- Ti2Cs3Cl9 in P6_3/mmc: hybrid DFT (HSE06) electronic permittivity 3.05, refractive index 1.75, birefringence 0.008, reflectance below the gap 0.074, electronic polarisability 39.1 Å³ per formula unit
- delafossite RhCuO2 in R-3m, evaluated at temperature T = 600 K: DFT (r2SCAN) lattice thermal conductivity (a) 31 W/(m K), lattice thermal conductivity (b) 31 W/(m K), lattice thermal conductivity (c) 31 W/(m K)
- SrDy2S4 in Pnma: DFT (r2SCAN) rms displacement at 298 K (Sr, a) 0.111 Å, rms displacement at 298 K (Sr, b) 0.090 Å, rms displacement at 298 K (Sr, c) 0.100 Å, rms displacement at 298 K (Dy, a) 0.092 Å, rms displacement at 298 K (Dy, b) 0.079 Å, rms displacement at 298 K (Dy, c) 0.085 Å
- ZnO (zinc(II) oxide) in R3m: DFT (r2SCAN) (remark: signs depend on the cell's orientation) Pockels coefficient (r33) 4.18 pm/V, Pockels coefficient (r13) -2.16 pm/V, Pockels coefficient (r51) -1.91 pm/V, Pockels coefficient (r22) 1.02 pm/V
- Cu2MgSnS4 in I-42m: DFT (r2SCAN) mean on site force constant (Cu) 56 N/m, mean on site force constant (Mg) 107 N/m, mean on site force constant (Sn) 212 N/m, mean on site force constant (S) 140 N/m
- Li2TeO4 in P4122, electrons: HSE06+SOC Seebeck coefficient at 900 K (doping 1e+18 per cm³) -576 μV/K, Seebeck coefficient at 900 K (doping 1e+19 per cm³) -378 μV/K, Seebeck coefficient at 900 K (doping 1e+20 per cm³) -191 μV/K, Seebeck coefficient at 900 K (doping 1e+21 per cm³) -56 μV/K
- SnSrBa2O in Imma, valence-band holes: HSE06+SOC Seebeck coefficient at 600 K (doping 1e+18 per cm³) 15 μV/K, Seebeck coefficient at 600 K (doping 1e+19 per cm³) 59 μV/K, Seebeck coefficient at 600 K (doping 1e+20 per cm³) 83 μV/K
- Zn4Se3S in P-43m, valence-band holes: HSE06+SOC Seebeck coefficient at 600 K (doping 1e+18 per cm³) 608 μV/K, Seebeck coefficient at 600 K (doping 1e+19 per cm³) 411 μV/K, Seebeck coefficient at 600 K (doping 1e+20 per cm³) 224 μV/K, Seebeck coefficient at 600 K (doping 1e+21 per cm³) 93 μV/K